Relaxed structures from a DFT study of Hf(CpH) adsorbed on Hf/N-terminated HfN(100)

They can include metastable forms and reference structures, such as a clean host or a free molecule. Learned potentials proposed many of the starting structures, and made any amorphous part.

A slab (C5H6Hf41N40), relaxed in rev-vdW-DF2 with the first 40 atoms held:
92
Lattice="10.1277 0 0 0 10.1277 0 0 0 25" pbc="T T F"
N 0.01 0 6
Hf 5.074 0 6
N 3.048 1.013 6
Hf 8.112 1.013 6
Hf 1.023 2.026 6
N 6.087 2.026 6
Hf 4.061 3.038 6
N 9.125 3.038 6
N 2.035 4.051 6
Hf 7.099 4.051 6
Hf 0.01 5.064 6
N 5.074 5.064 6
Hf 3.048 6.077 6
N 8.112 6.077 6
N 1.023 7.089 6
Hf 6.087 7.089 6
N 4.061 8.102 6
Hf 9.125 8.102 6
Hf 2.035 9.115 6
N 7.099 9.115 6
Hf 0.01 0 8.265
N 5.074 0 8.265
Hf 3.048 1.013 8.265
N 8.112 1.013 8.265
N 1.023 2.026 8.265
Hf 6.087 2.026 8.265
N 4.061 3.038 8.265
Hf 9.125 3.038 8.265
Hf 2.035 4.051 8.265
N 7.099 4.051 8.265
N 0.01 5.064 8.265
Hf 5.074 5.064 8.265
N 3.048 6.077 8.265
Hf 8.112 6.077 8.265
Hf 1.023 7.089 8.265
N 6.087 7.089 8.265
Hf 4.061 8.102 8.265
N 9.125 8.102 8.265
N 2.035 9.115 8.265
Hf 7.099 9.115 8.265
Hf 8.11 1.006 10.521
Hf 1.017 2.025 10.527
Hf 4.066 3.057 10.521
Hf 7.09 4.077 10.528
Hf 0 5.067 10.52
Hf 3.077 6.082 10.527
Hf 9.106 8.099 10.518
Hf 2.046 9.111 10.519
Hf 5.077 10.109 10.515
N 3.054 1.021 10.557
N 6.085 2.027 10.559
N 9.116 3.042 10.554
N 2.035 4.056 10.555
N 5.077 5.062 10.562
N 8.111 6.081 10.574
N 1.026 7.089 10.561
Hf 6.084 7.085 10.614
N 4.064 8.099 10.578
N 7.095 9.11 10.578
N 0.01 10.119 10.552
Hf 0.017 0.009 12.702
Hf 3.035 1.022 12.702
Hf 6.088 2.027 12.698
Hf 9.131 3.027 12.704
Hf 2.017 4.047 12.699
Hf 1.024 7.095 12.704
N 5.057 0.043 12.787
N 4.049 3.018 12.812
N 7.108 4.018 12.803
N 3.014 6.067 12.802
Hf 8.157 6.066 12.807
N 6.097 7.101 12.778
Hf 4.03 8.137 12.813
N 9.161 8.116 12.789
Hf 7.11 9.154 12.794
N 8.113 1.022 12.856
N 1.022 2.03 12.855
Hf 5.059 5.044 12.852
N 0.018 5.067 12.854
N 2.027 9.123 12.862
Hf 6.07 7.017 14.931
H 4.398 4.214 15.007
C 4.975 5.08 15.383
H 7.085 4.486 15.734
H 3.171 6.395 15.933
C 4.202 6.116 16.135
C 6.167 4.729 16.307
H 5.944 3.845 16.948
C 6.288 6.004 17.151
C 5.007 6.59 17.183
H 4.729 7.422 17.835
H 7.045 6.133 17.921

A slab (C5H6Hf41N40), relaxed in rev-vdW-DF2 with the first 40 atoms held:
92
Lattice="10.1277 0 0 0 10.1277 0 0 0 25" pbc="T T F"
N 0.01 0 6
Hf 5.074 0 6
N 3.048 1.013 6
Hf 8.112 1.013 6
Hf 1.023 2.026 6
N 6.087 2.026 6
Hf 4.061 3.038 6
N 9.125 3.038 6
N 2.035 4.051 6
Hf 7.099 4.051 6
Hf 0.01 5.064 6
N 5.074 5.064 6
Hf 3.048 6.077 6
N 8.112 6.077 6
N 1.023 7.089 6
Hf 6.087 7.089 6
N 4.061 8.102 6
Hf 9.125 8.102 6
Hf 2.035 9.115 6
N 7.099 9.115 6
Hf 0.01 0 8.265
N 5.074 0 8.265
Hf 3.048 1.013 8.265
N 8.112 1.013 8.265
N 1.023 2.026 8.265
Hf 6.087 2.026 8.265
N 4.061 3.038 8.265
Hf 9.125 3.038 8.265
Hf 2.035 4.051 8.265
N 7.099 4.051 8.265
N 0.01 5.064 8.265
Hf 5.074 5.064 8.265
N 3.048 6.077 8.265
Hf 8.112 6.077 8.265
Hf 1.023 7.089 8.265
N 6.087 7.089 8.265
Hf 4.061 8.102 8.265
N 9.125 8.102 8.265
N 2.035 9.115 8.265
Hf 7.099 9.115 8.265
Hf 8.119 1.014 10.524
Hf 1.031 2.037 10.528
Hf 4.055 3.053 10.52
Hf 7.094 4.052 10.519
Hf 0.037 5.068 10.526
Hf 6.07 7.088 10.519
Hf 9.14 8.099 10.519
Hf 2.044 9.088 10.527
Hf 5.072 10.11 10.523
N 0.02 0.001 10.553
N 3.052 1.007 10.559
N 6.083 2.022 10.555
N 9.127 3.045 10.555
N 2.041 4.055 10.573
N 5.067 5.068 10.58
Hf 3.046 6.078 10.613
N 8.116 6.077 10.558
N 1.023 7.086 10.552
N 4.056 8.097 10.57
N 7.107 9.111 10.551
Hf 0.01 0.011 12.703
Hf 3.056 1.001 12.709
Hf 6.098 2.013 12.705
Hf 9.121 3.031 12.708
Hf 8.114 6.074 12.701
Hf 7.121 9.123 12.7
N 4.08 2.994 12.793
Hf 2.034 3.983 12.813
Hf 5.108 5.043 12.787
N 10.111 5.044 12.795
N 3.029 6.086 12.794
Hf 0.986 7.11 12.807
N 6.135 7.103 12.793
Hf 4.123 8.139 12.813
N 9.124 8.103 12.84
N 2.034 9.144 12.797
N 5.09 0.006 12.864
N 8.119 1.011 12.851
N 1.027 2.009 12.867
N 7.11 4.048 12.861
H 1.299 6.946 14.793
Hf 3.053 6.075 14.94
H 5.164 4.136 16.346
H 5.691 6.769 16.621
C 4.456 4.902 16.654
C 4.738 6.283 16.815
H 2.577 3.728 17.014
C 3.089 4.686 16.996
C 3.556 6.927 17.26
C 2.538 5.941 17.383
H 3.448 7.988 17.468
H 1.518 6.117 17.714

A slab (C5H6Hf41N40), relaxed in rev-vdW-DF2 with the first 40 atoms held:
92
Lattice="10.1277 0 0 0 10.1277 0 0 0 25" pbc="T T F"
N 0.01 0 6
Hf 5.074 0 6
N 3.048 1.013 6
Hf 8.112 1.013 6
Hf 1.023 2.026 6
N 6.087 2.026 6
Hf 4.061 3.038 6
N 9.125 3.038 6
N 2.035 4.051 6
Hf 7.099 4.051 6
Hf 0.01 5.064 6
N 5.074 5.064 6
Hf 3.048 6.077 6
N 8.112 6.077 6
N 1.023 7.089 6
Hf 6.087 7.089 6
N 4.061 8.102 6
Hf 9.125 8.102 6
Hf 2.035 9.115 6
N 7.099 9.115 6
Hf 0.01 0 8.265
N 5.074 0 8.265
Hf 3.048 1.013 8.265
N 8.112 1.013 8.265
N 1.023 2.026 8.265
Hf 6.087 2.026 8.265
N 4.061 3.038 8.265
Hf 9.125 3.038 8.265
Hf 2.035 4.051 8.265
N 7.099 4.051 8.265
N 0.01 5.064 8.265
Hf 5.074 5.064 8.265
N 3.048 6.077 8.265
Hf 8.112 6.077 8.265
Hf 1.023 7.089 8.265
N 6.087 7.089 8.265
Hf 4.061 8.102 8.265
N 9.125 8.102 8.265
N 2.035 9.115 8.265
Hf 7.099 9.115 8.265
Hf 8.111 1.016 10.525
Hf 1.026 2.036 10.523
Hf 4.056 3.054 10.517
Hf 7.091 4.051 10.521
Hf 0.036 5.073 10.529
Hf 6.066 7.084 10.516
Hf 9.142 8.096 10.521
Hf 2.039 9.087 10.528
Hf 5.069 10.117 10.517
N 0.015 0 10.557
N 3.048 1.008 10.561
N 6.077 2.024 10.552
N 9.129 3.046 10.555
N 2.04 4.054 10.579
N 5.068 5.067 10.578
Hf 3.043 6.08 10.614
N 8.113 6.076 10.557
N 1.022 7.089 10.563
N 4.058 8.101 10.574
N 7.106 9.108 10.557
Hf 0.004 0.014 12.702
Hf 3.052 1.008 12.706
Hf 6.097 2.014 12.702
Hf 9.112 3.03 12.704
Hf 8.105 6.071 12.696
Hf 7.106 9.124 12.701
N 4.074 2.995 12.788
Hf 2.025 4.005 12.814
Hf 5.103 5.033 12.794
N 10.104 5.05 12.801
N 3.062 6.072 12.778
N 6.125 7.102 12.789
Hf 4.095 8.131 12.807
N 9.102 8.111 12.813
N 2.02 9.146 12.802
N 5.08 0.004 12.854
N 8.115 1.009 12.854
N 1.024 2.015 12.862
N 7.106 4.045 12.856
Hf 1 7.101 12.853
Hf 2.99 6.123 14.932
H 10.097 7.361 15.008
C 0.949 7.012 15.383
H 2.276 8.754 15.75
H 0.295 4.874 15.918
C 0.951 5.715 16.127
C 1.688 8.003 16.317
H 0.976 8.57 16.96
C 1.877 5.812 17.179
C 2.549 7.051 17.157
H 2.153 4.976 17.825
H 3.23 7.397 17.93

A slab (C5H6Hf41N40), relaxed in rev-vdW-DF2 with the first 40 atoms held:
92
Lattice="10.1277 0 0 0 10.1277 0 0 0 25" pbc="T T F"
N 0.01 0 6
Hf 5.074 0 6
N 3.048 1.013 6
Hf 8.112 1.013 6
Hf 1.023 2.026 6
N 6.087 2.026 6
Hf 4.061 3.038 6
N 9.125 3.038 6
N 2.035 4.051 6
Hf 7.099 4.051 6
Hf 0.01 5.064 6
N 5.074 5.064 6
Hf 3.048 6.077 6
N 8.112 6.077 6
N 1.023 7.089 6
Hf 6.087 7.089 6
N 4.061 8.102 6
Hf 9.125 8.102 6
Hf 2.035 9.115 6
N 7.099 9.115 6
Hf 0.01 0 8.265
N 5.074 0 8.265
Hf 3.048 1.013 8.265
N 8.112 1.013 8.265
N 1.023 2.026 8.265
Hf 6.087 2.026 8.265
N 4.061 3.038 8.265
Hf 9.125 3.038 8.265
Hf 2.035 4.051 8.265
N 7.099 4.051 8.265
N 0.01 5.064 8.265
Hf 5.074 5.064 8.265
N 3.048 6.077 8.265
Hf 8.112 6.077 8.265
Hf 1.023 7.089 8.265
N 6.087 7.089 8.265
Hf 4.061 8.102 8.265
N 9.125 8.102 8.265
N 2.035 9.115 8.265
Hf 7.099 9.115 8.265
Hf 5.069 0.021 10.526
Hf 8.1 1.018 10.526
Hf 1.049 2.031 10.523
N 2.038 4.048 10.547
Hf 7.079 4.046 10.527
Hf 0.024 5.059 10.519
Hf 3.055 6.051 10.524
Hf 6.084 7.074 10.522
Hf 9.13 8.1 10.523
Hf 2.046 9.125 10.522
N 0.007 0.006 10.56
N 3.054 1.017 10.566
N 6.083 2.03 10.562
Hf 4.063 3.037 10.617
N 9.128 3.038 10.556
N 5.069 5.059 10.565
N 8.117 6.071 10.555
N 1.033 7.089 10.552
N 4.064 8.1 10.56
N 7.097 9.112 10.556
Hf 9.13 3.039 12.694
Hf 8.132 6.084 12.702
Hf 1.022 7.1 12.701
Hf 4.065 8.096 12.707
Hf 7.107 9.096 12.702
Hf 0.006 10.117 12.706
Hf 3.027 0.945 12.807
N 8.138 1.002 12.829
N 0.997 2.006 12.798
Hf 6.116 2.01 12.81
N 4.036 3.051 12.779
Hf 2.001 4.072 12.814
N 7.139 4.061 12.81
N 0.004 5.067 12.837
Hf 5.123 5.119 12.808
N 3.047 6.105 12.799
N 9.129 8.1 12.85
N 5.09 10.094 12.807
N 6.1 7.101 12.866
N 2.033 9.097 12.866
H 2.291 3.921 14.824
Hf 4.072 3.034 14.889
H 7 1.567 14.987
C 6.148 1.994 15.543
H 4.896 0.166 15.972
H 6.861 4.091 15.976
C 5.122 1.207 16.184
C 6.163 3.286 16.185
C 4.526 2.011 17.186
C 5.161 3.281 17.187
H 3.698 1.714 17.826
H 4.903 4.121 17.828
